1. Ta2V3 [Fmmm]: r2SCAN lattice parameter a 3.173 Å, unit-cell edge length b 4.545 Å, c-axis length 21.17 Å, volumetric mass density 11.20 g/cm³, average distance from each atom to its closest neighbor 2.555 Å, shortest Ta–X distance (X in the first shell) 2.697 Å
2. rhombohedral Mg₃TiRh₄ [R3̄m]: r2SCAN lattice parameter a 4.365 Å, c-axis length 21.25 Å, volumetric mass density 7.562 g/cm³, average distance from each atom to its closest neighbor 2.624 Å